Simulation summary

CdSrBaO3 (space group Imm2, #44) by PBEsol → average electron effective mass 0.38 m_0
BePbS2 (space group P3m1, #156) by r2SCAN+rVV10 → average electron effective mass 0.50 m_0
ordered Ta0.75Nb0.25N (space group C2, #5), +1.12% [010]/[100] shear strain by rev-vdW-DF2 (remark: doubtful) → average electron effective mass 0.54 m_0
GaCuMg4O6 (space group P2/m, #10), under 8 GPa pressure by PBEsol → average electron effective mass 0.53 m_0
Ga5InP3As3 (space group P3m1, #156), under 4.5 GPa pressure by r²SCAN → average electron effective mass 0.20 m_0
AlN, +1% uniaxial deformation along [0001] by PBEsol → average electron effective mass 0.29 m_0
HfGeSi2O8 (space group I-4m2), +2% biaxial strain in the (110) plane, other dimensions held by PBEsol → average electron effective mass 0.34 m_0
K2HF (space group P4/mmm, #123), (110) plane strained biaxially by +3%, remaining dimensions unchanged by WC → average electron effective mass 0.73 m_0
Bi2OSBr2 (space group P-4m2) by PBE+D3(BJ) → average electron effective mass 0.24 m_0
CdLu2Se4 (space group Fd-3m, #227) by PBEsol → average electron effective mass 0.14 m_0
ZnGaInO4 (space group R3m, #160), (0001) plane strained biaxially by +0.75% by PBE → average electron effective mass 0.18 m_0; vs expt.: unstrained ZnGaInO4 (amorphous): electron mass = 0.34 m_e
Na2SO4-V, (001) plane strained biaxially by +1.5% by WC → average electron effective mass 0.51 m_0
ε-GaTe (space group P-6m2, #187) by r2SCAN+D3(BJ) → average electron effective mass 0.36 m_0
vacancy-ordered double perovskite SnRb2Cl6 by PBE+D3(BJ) → average electron effective mass 0.50 m_0
YScGaN3 (space group I4mm) by PBE → average electron effective mass 0.17 m_0
ordered Rb0.5K0.5CdF3 (space group Fm-3m, #225) by PBEsol → average electron effective mass 0.43 m_0
NbY3O7 (space group Cmmm, #65), under 5 GPa pressure by PBE (remark: doubtful) → average electron effective mass 0.89 m_0
ordered MgGe0.5Sn0.5O3 (space group Cc, #9), (100) plane strained biaxially by +0.5% by r²SCAN → average electron effective mass 0.39 m_0
ordered W0.5Mo0.5S2 (space group P-6m2, #187) by optB88-vdW (remark: doubtful) → average electron effective mass 0.74 m_0
ordered WS0.75Se1.25 (space group P3m1, #156), +1.5% uniaxial deformation along [0001] by GFN1-xTB (tight binding) → average electron effective mass 0.77 m_0
ordered PbZr0.5Ti0.5O3 (space group Pmm2, #25), -1% uniaxial deformation along [001] by PBE (remark: doubtful) → average electron effective mass 1.12 m_0
Ba4Hf2ZrTiO12 (space group I4mm), -1.5% uniaxial strain along [100], other dimensions held by PBEsol → average electron effective mass 0.65 m_0
Al3B5N8 (space group Pmm2, #25), under 1.5 GPa pressure by rev-vdW-DF2 → average electron effective mass 0.75 m_0
ordered In0.75Ga0.25Se (space group P3m1, #156), (0001) plane strained biaxially by -1% by PBE+D3(BJ) → average electron effective mass 0.09 m_0
PbO, sheet, -1.2% uniaxial strain in its plane, at right angles to a shortest lattice vector by GLLB-SC → average electron effective mass 0.43 m_0
Cd3Mg3S5Se (space group Cm) by PBEsol → average electron effective mass 0.18 m_0
BeKN (space group Cmce, #64) by r2SCAN+D4 → average electron effective mass 0.61 m_0
In3Sc2BN6 (space group Cm, #8) by PBE → average electron effective mass 0.21 m_0
Sc2LuLaO6 (space group P-3m1, #164), (0001) plane strained biaxially by +0.5% by LAK → average electron effective mass 0.95 m_0
Cd2MgTe3 (space group P3m1, #156), +1.2% uniaxial deformation along [11-20] by PBEsol → average electron effective mass 0.09 m_0
Ga2Al2SiO8 (space group Cm), +0.75% biaxial strain in the (001) plane by r²SCAN → average electron effective mass 0.38 m_0
TiSi5N8 (space group F-43m) by WC → average electron effective mass 1.43 m_0